Simulation summary

r²SCAN run on Nb4PdSe8 (P63/mmc, no. 194) finished: unscreened Drude plasma frequency ħω_p = 1.92 eV, minimum principal-axis bare plasma energy ħω_p,min = 1.84 eV, energy of the lowest-lying plasmon = 20.93 eV, solar absorptance of an opaque sample = 61 %, visible transmittance T_vis at a film thickness of 10 nm = 39 %, width of the photon-energy range with hyperbolic dispersion = 0.00 eV
r2SCAN+rVV10 run on InLaSr2Se5 (Cmc21, no. 36) finished: La 5d electron count per atom (filled states) = 1.8, La 4f electron count per atom (filled states) = 0.2, mean energy of the filled lanthanum 4f states measured from the valence band edge = -0.87 eV, In 5s electron count per atom (filled states) = 1.0, mean energy of the filled indium 5s states measured from the valence band edge = -5.81 eV, In 5p electron count per atom (filled states) = 1.7
r2SCAN shifted to the HSE06 gap run on Np2PdLi3S6 (C2/m, no. 12) finished: calculated offset of the absorption onset above the band gap = 0.07 eV, photon energy at which the direct absorption coefficient reaches 10 μm⁻¹ = 1.52 eV, direct absorption coefficient at 589 nm = 24 per μm, η_max of an ideal 0.5 μm thick solar cell (direct transitions only) = 30.8 %
r²SCAN run on monoclinic copper germanium sulfide finished: band gap pressure coefficient = 45.4 meV/GPa, calculated hydrostatic deformation potential of the gap (dE_g/dlnV) = -3.73 eV, calculated direct band gap deformation potential ∂E_g,dir/∂ln V = -3.73 eV, bulk modulus = 82.1 GPa
r²SCAN run on FeHf6P2 (P-62m, no. 189) finished: formation enthalpy = -0.71 eV/atom
r²SCAN run on ZnRh3Y4 (P4/mmm, no. 123) finished: interband ε_2 at 0.5 eV = 59, interband ε_2 at 0.75 eV = 40, interband ε_2 at 1 eV = 29, interband ε_2 at 1.25 eV = 17, interband ε_2 at 1.5 eV = 11, interband ε_2 at 2 eV = 8.2
r²SCAN run on SnRh3 (I4/mmm, no. 139) finished: volume per atom = 15.1 A^3/atom
r²SCAN run on InPd5S (P4/mmm, no. 123) finished: Pd 4d electron count per atom (filled states) = 9.3, Pd 4d-band center vs. E_F (occupied states) = -3.09 eV, In 5s electron count per atom (filled states) = 1.1, In 5s-band center vs. E_F (occupied states) = -6.41 eV, In 5p electron count per atom (filled states) = 1.9, In 5p-band center vs. E_F (occupied states) = -4.01 eV
r2SCAN+rVV10 run on AgTe2Cl (P21/c, no. 14) finished: volume per atom = 29.2 A^3/atom
r2SCAN with spin–orbit coupling run on TiNpAgO6 (P-31c, no. 163) finished: VB spin splitting = 0.00 meV, linear-in-k valence-band spin-splitting parameter = 0.00 eV Å, spin-splitting energy ΔE (CB) = 0.00 meV, spin-splitting coefficient α_CB = 0.00 eV Å
r²SCAN run on BaSn2O3 (Pnna), 119Sn Mössbauer spectrum finished: isomer shift at Sn nuclei (CaSnO3 or SnO2 standard) = 2.25 mm/s, Mössbauer quadrupole splitting of tin = 2.17 mm/s, tin electric field gradient (V_zz) = -25.5 ×10²¹ V/m², tin electric field gradient (EFG) asymmetry parameter = 0.40
r²SCAN run on Y2Ru5B4 (Fmmm) finished: volume per atom = 13.7 A^3/atom